compound & system & functional & remark & result \\
\hline
low-density amorphous InGaZnO4 (5.53 g/cm³) & O atom (neighbours Ga at 1.84 Å (which has 5 O), Zn at 1.95 Å (4 O), Zn at 1.98 Å (4 O), Zn at 2.28 Å (4 O)), no defects, quench no. 5, restructured to lower energy, spectral broadening 1 eV, energy calibration based on the experimental peak position of ZnO & r2SCAN with a full core hole & such values missed their lab check; a learned potential made the glass & oxygen K-edge XAS onset (0.25 Mb cross-section threshold) 532.51 eV; normalized first moment of the O K-edge XAS spectrum over 528–548 eV 538.49 eV; position of the 1st of 2 absorption peaks at the O K edge 535.4 eV; photon energy of O K-edge absorption peak 2 of 2 538.2 eV \\
non-crystalline In–Ga–Zn oxide with [In]:[Ga]:[Zn] = 2:3:1 & O atom (neighbours Ga at 1.82 Å (which has 4 O), Ga at 1.85 Å (5 O), Zn at 1.94 Å (4 O)), sample 3, generated by quenching, no defect introduced, smeared by 1 eV, energy axis anchored to the peak position measured for ZnO & LAK with a full core hole on r2SCAN geometries & such values missed their lab check; a learned potential made the glass & oxygen K-edge XAS onset (0.25 Mb cross-section threshold) 532.83 eV; normalized first moment of the O K-edge XAS spectrum over 528–548 eV 538.66 eV; position of the 1st of 2 absorption peaks at the O K edge 535.2 eV; photon energy of O K-edge absorption peak 2 of 2 546.5 eV \\
amorphous In-Ga-Zn oxide (In:Ga:Zn = 3:2:1) & O atom (neighbours Ga at 2.08 Å (which has 4 O), In at 2.09 Å (5 O), In at 2.14 Å (5 O), In at 2.50 Å (6 O); 2.47 Å from the defect) at an O vacancy (charge +2; the missing O was bonded to 1 In, 1 Ga and 1 Zn; nearest metals Ga at 2.2 Å, In at 2.5 Å, Zn at 2.6 Å, In at 3.1 Å and Ga at 3.5 Å), 1 eV broadening, energy scale calibrated to ZnO's measured peak & r2SCAN with half a core hole & such values missed their lab check; a learned potential made the glass & oxygen K-edge XAS onset (0.25 Mb cross-section threshold) 531.40 eV; normalized first moment of the O K-edge XAS spectrum over 528–548 eV 538.44 eV; position of the 1st of 3 absorption peaks at the O K edge 533.0 eV; photon energy of O K-edge absorption peak 2 of 3 536.1 eV; O K-edge absorption peak energy (3rd of 3 peaks) 538.9 eV \\
non-crystalline In–Ga–Zn oxide with [In]:[Ga]:[Zn] = 5:1:3 & O atom (neighbours Ga at 1.82 Å (which has 4 O), Zn at 1.94 Å (4 O), Zn at 2.10 Å (5 O)), sample 5, generated by quenching, no defect introduced, smeared by 1 eV, energy axis anchored to the peak position measured for ZnO & r2SCAN with half a core hole & such values missed their lab check; a learned potential made the glass & oxygen K-edge XAS onset (0.25 Mb cross-section threshold) 531.79 eV; normalized first moment of the O K-edge XAS spectrum over 528–548 eV 538.57 eV; position of the 1st of 3 absorption peaks at the O K edge 535.1 eV; photon energy of O K-edge absorption peak 2 of 3 537.3 eV; O K-edge absorption peak energy (3rd of 3 peaks) 539.4 eV \\
amorphous In-Ga-Zn oxide (In:Ga:Zn = 1:2:1) & O atom (neighbours Ga at 1.85 Å (which has 4 O), Ga at 1.86 Å (4 O), Zn at 2.00 Å (4 O); 3.36 Å from the defect) at an O vacancy (charge +2; the missing O was bonded to 2 Ga and 1 Zn; nearest metals Zn at 2.1 Å, Ga at 2.3 Å, Ga at 2.9 Å, Ga at 3.0 Å and Zn at 3.7 Å), 1 eV broadening, energy scale calibrated to ZnO's measured peak & r2SCAN with half a core hole & such values missed their lab check; a learned potential made the glass & oxygen K-edge XAS onset (0.25 Mb cross-section threshold) 532.45 eV; normalized first moment of the O K-edge XAS spectrum over 528–548 eV 539.10 eV; position of the 1st of 3 absorption peaks at the O K edge 535.8 eV; photon energy of O K-edge absorption peak 2 of 3 539.2 eV; O K-edge absorption peak energy (3rd of 3 peaks) 543.5 eV \\
gallium zinc oxide (amorphous, 1 Ga per 2 Zn) & O atom (neighbours Zn at 1.95 Å (which has 4 O), Zn at 1.98 Å (4 O), Zn at 2.01 Å (4 O), Zn at 2.02 Å (3 O); 3.26 Å from the defect) at an O vacancy (charge 0; the missing O was bonded to 4 Zn; nearest metals Zn at 1.5 Å, Zn at 1.6 Å, Zn at 1.9 Å, Zn at 2.2 Å and Zn at 3.1 Å), 1 eV broadening, energies calibrated against the measured ZnO peak & LAK with a full core hole on r2SCAN geometries & such values missed their lab check; a learned potential made the glass & oxygen K-edge XAS onset (0.25 Mb cross-section threshold) 531.79 eV; normalized first moment of the O K-edge XAS spectrum over 528–548 eV 538.36 eV; position of the 1st of 2 absorption peaks at the O K edge 534.9 eV; photon energy of O K-edge absorption peak 2 of 2 542.7 eV \\
amorphous In-Ga oxide (In:Ga = 2:1) & O atom (of a hydroxyl; neighbours In at 2.15 Å (which has 6 O), In at 2.16 Å (6 O); H at 0.969 Å; 0.97 Å from the defect) at interstitial H (charge +1; as a hydroxyl; nearest metals In at 2.5 Å, In at 2.6 Å, In at 2.8 Å, Ga at 2.9 Å and In at 3.0 Å), 1 eV broadening, energy scale calibrated to ZnO's measured peak & r2SCAN with a full core hole & such values missed their lab check; a learned potential made the glass; includes a lasting rearrangement of the glass & oxygen K-edge XAS onset (0.25 Mb cross-section threshold) 533.24 eV; normalized first moment of the O K-edge XAS spectrum over 528–548 eV 539.19 eV; position of the 1st of 3 absorption peaks at the O K edge 535.8 eV; photon energy of O K-edge absorption peak 2 of 3 541.0 eV; O K-edge absorption peak energy (3rd of 3 peaks) 546.1 eV \\
amorphous Ga-Zn oxide (Ga:Zn = 5:1) & mean spectrum of 8 random O atoms, defect-free, quenched sample 2, 1 eV broadening, energy scale calibrated to ZnO's measured peak & LAK with a full core hole on r2SCAN geometries & such values missed their lab check; a learned potential made the glass & oxygen K-edge XAS onset (0.25 Mb cross-section threshold) 532.62 eV; normalized first moment of the O K-edge XAS spectrum over 528–548 eV 538.81 eV; O K-edge XAS peak position (only peak) 534.6 eV \\